Simulation summary

| Crystal | System | Functional | Remark | Result |
|---|---|---|---|---|
| the reaction Co(CH2CHCH2)* → Co(CH2CHCH)* + H* on Co/Si-terminated CoSi(100) precovered with 15.4 Si per nm² | 1.17 nm² cell | rev-vdW-DF2 | this method puts whole depositions too far uphill; the surface itself rearranges; the layer rearranges into a higher form than its reference, and a lower one may exist | reaction energy (each species adsorbed separately) -0.01 eV |
| clean ruthenium (0001) surface | reaction [C4H10O3P]H* + Hf(NEtMe)4 → [C4H10O3P]Hf(NEtMe)3* + HNEtMe (Hf(NEtMe)4 = tetrakis(ethylmethylamido)hafnium) at a full inhibitor layer of butylphosphonic acid (bound by BuPO3H2 → PC4H10O3* + ½ H2; 5.7 per nm²), less one molecule per cell,, 1.57 nm² cell | r²SCAN+rVV10 | not checked against measurements; a chelated product may be lower; a product has no bond to the surface, and might desorb; the reference layer relaxed to a lower form | reaction energy (from the separated reactants to the adsorbed products) -1.24 eV |
| decomposition of surface-bound AlHF2 to surface-bound AlF2 and hydrogen adatom on Mo(110) | - | RPBE//rev-vdW-DF2 | this method puts whole depositions too far uphill; a bond is so stretched that an adsorbate may be little more than its pieces | reaction energy (each species adsorbed separately) -0.02 eV |
| the reaction SiBr2CH3* → SiBrCH3* + Br* on Si-terminated NbSi2(10-12) | - | r²SCAN+rVV10//rev-vdW-DF2 | not checked against measurements | reaction energy (each species adsorbed separately) -0.61 eV |
| a-SiO2 (4.1 OH/nm²) | reaction [C4H11O2Si]* + Ru(tmm)(CO)3 → [C4H11O2Si]Ru(tmm)(CO)2* + CO (Ru(tmm)(CO)3 = tricarbonyl(trimethylenemethane)ruthenium) at a full inhibitor layer of butyltrihydroxysilane (bound by Si(nBu)(OH)3 + H* → SiC4H11O2* + H2O; 2.8 per nm²), 1.45 nm² cell | rev-vdW-DF2//r²SCAN+rVV10 | not checked against measurements; one patch of a glass that a learned potential made; the slab has a lower form | reaction energy (from the separated reactants to the adsorbed products) 0.83 eV |
| the reaction SiIOH* → SiOH* + I* on Si-terminated tetragonal MoSi2(112) | - | optB88-vdW//rev-vdW-DF2 | not checked against measurements; the surface itself rearranges | reaction energy (each species adsorbed separately) -0.15 eV |
| otherwise H-terminated 1 ML Ge on Si(001)-(2×1) | reaction Cl* + H* → HCl(g) (recombinative desorption) with one atom from each of two neighbouring top atoms that aren't dimerised (GeH-Cl and GeH-H), 2.36 nm² cell | HSE06-D3(BJ)//r²SCAN+rVV10 | not checked against measurements | reaction energy (to the separated products) 0.49 eV |
| amorphous In2O3 | reaction In-O + HF → In-F + H-O of one molecule with one In-O bond, at one 2.3 Å bond picked as typical, with the attacked In bonded to 7 O, and the leaving O to 4 In at angles of 99°, 107° and 121° to the bond | PBE0-D3(BJ) on r²SCAN+rVV10 geometries | the same calculation in r2SCAN+rVV10 missed its lab check on reaction energies; a learned potential made the glass; other bonds change too; the search is unsure in glasses with a metal; the molecule falls apart with no barrier | reaction energy (from the free gas and the empty glass, negative if favourable) -0.38 eV |
| dissociation of adsorbed CHC into adsorbed C2 and an adsorbed H atom on Si-terminated IrSi(011) (axes b < a < c) | - | rev-vdW-DF2 | not checked against measurements | reaction energy (each species adsorbed separately) 0.80 eV |
| amorphous Ta2O5 with 4.7 OH per nm² | reaction [C2H3O2]H* + Hf(NMe2)4 → [C2H3O2]Hf(NMe2)3* + HNMe2 (Hf(NMe2)4 = tetrakis(dimethylamido)hafnium) at a full inhibitor layer of acetic acid (bound by AcOH + OH* → C2H3O2* + H2O; 3.9 per nm²), 1.27 nm² cell | optB88-vdW//r²SCAN+rVV10 | not checked against measurements; one patch of a glass that a learned potential made; the slab has a lower form | reaction energy (from the separated reactants to the adsorbed products) -2.94 eV; reaction energy (from the separated reactants to the separated products) -2.12 eV |
| otherwise bare Si(001)-(2×1) | reaction AsH2* → AsH* + H* (decomposition of an adsorbed fragment; the group's H moves to a surface Si atom that is bonded to its site, and its As atom bonds to a surface Si atom that is bonded to its site) at neighbouring atoms of two dimers in one row (Si-AsH2 and Si-H), 2.36 nm² cell | r²SCAN+rVV10 | not checked against measurements; a state with two lone dangling bonds may have a lower, spin-polarized form; the reference surface isn't in its lowest form | reaction energy -0.44 eV |
| reaction Rh(CH2CHCHCH2)(Cp)* → Rh(CH2CHCCH2)(Cp)* + H* on Rh(111) | - | rev-vdW-DF2 | this method puts whole depositions too far uphill | reaction energy (each species adsorbed separately) -0.63 eV |
| the reaction cyclo[C(CHCH2)CHCHCHCH]* + O* → cyclo[C(CHCH)CHCHCHCH]* + OH* on Co(0001) | - | optB88-vdW//rev-vdW-DF2 | not checked against measurements | reaction energy (each species adsorbed separately) 0.33 eV |
| clean copper (111) surface | reaction Ru(tmm)(CO)3 → Ru(tmm)(CO)2* + CO* (Ru(tmm)(CO)3 = tricarbonyl(trimethylenemethane)ruthenium) at a full inhibitor layer of pivalic acid (bound by tBuCOOH → C5H9O2* + ½ H2; 3.4 per nm²), 1.48 nm² cell | optB88-vdW//r²SCAN+rVV10 | not checked against measurements; the inhibitors move aside, over an unknown barrier | reaction energy (from the separated reactants to the adsorbed products) 1.14 eV |
| amorphous Si3N4 surface with 4.3 NH2 nm⁻² and 4.3 NH nm⁻² | reaction C5H9O2* + H2O → tBuCOOH + OH* at a full inhibitor layer of pivalic acid (bound by tBuCOOH + NH2* → C5H9O2* + NH3; 3.4 per nm²), 1.16 nm² cell | rev-vdW-DF2//r²SCAN+rVV10 | r2SCAN+rVV10 missed its lab check on layers' densities and losses; its edge-sharing tetrahedra may be unusually reactive; one patch of a glass that a learned potential made; the slab has a lower form | reaction energy (from the separated reactants to the adsorbed products) -0.88 eV; reaction energy (from the separated reactants to the separated products) 0.00 eV; desorption energy of the gaseous product 0.88 eV |
| reaction Ru(Cp)* → Ru(cyclo[CCHCHCHCH])* + H* on Al-terminated RuAl(100) | - | r²SCAN+rVV10//rev-vdW-DF2 | this method puts whole depositions too far uphill | reaction energy (each species adsorbed separately) 1.17 eV |
| reaction cyclo[CH(SiH2)CHCHCHCH]* → (Cp)* + SiH2* on Si-terminated ZrSi2(021) (axes c < a < b) | - | r²SCAN+rVV10//rev-vdW-DF2 | not checked against measurements | reaction energy (each species adsorbed separately) -0.26 eV |
| dissociation of adsorbed AlFI into AlI* and F* on Al-terminated Al3Ti(110) | - | RPBE//rev-vdW-DF2 | this method puts whole depositions too far uphill | reaction energy (each species adsorbed separately) 0.42 eV |
| CHCCCHCHC* → CCHCHC* + CHC* on Ir(211) precovered with 5.5 O atoms/nm² | 1.09 nm² cell | RPBE//rev-vdW-DF2 | not checked against measurements | reaction energy (each species adsorbed separately) -0.66 eV |
| Al(N(CH3)2)3(ad) + RhCl3(ad) → Al(N(CH3)2)3Cl(ad) + RhCl2(ad) on RhAl(110) (Al/Rh-terminated) | - | optB88-vdW//rev-vdW-DF2 | this method puts whole depositions too far uphill | reaction energy (each species adsorbed separately) -0.71 eV |
| a-HfO2 (6.7 OH/nm²) | reaction O-H* + Ta(NMe2)5 → O-Ta(NMe2)4* + HNMe2 (Ta(NMe2)5 = pentakis(dimethylamido)tantalum), 1.19 nm² cell | ωB97M-V//r²SCAN+rVV10 | not checked against measurements; one patch of a glass that a learned potential made | reaction energy (from the separated reactants to the adsorbed products) -1.61 eV; reaction energy (from the separated reactants to the separated products) -0.71 eV; reaction energy (from the separated reactants to the separated products, with the surface annealed) -1.62 eV; desorption energy of the gaseous product 0.90 eV |
| decomposition of surface-bound W(C2H4)Br to surface-bound W(C2H4) and bromine adatom on W(110) | - | optB88-vdW//rev-vdW-DF2 | this method puts whole depositions too far uphill | reaction energy (each species adsorbed separately) 0.36 eV |
| reaction of adsorbed W(OH)F4 with adsorbed H to form adsorbed WF4 and adsorbed H2O on the Si-terminated (112) surface of WSi2 in the tetragonal structure | - | RPBE//rev-vdW-DF2 | this method puts whole depositions too far uphill | reaction energy (each species adsorbed separately) 1.01 eV |
| the reaction NO* → N* + O* on Al-terminated Al3Ta(110) | - | r²SCAN+rVV10//rev-vdW-DF2 | not checked against measurements | reaction energy (each species adsorbed separately) -3.41 eV |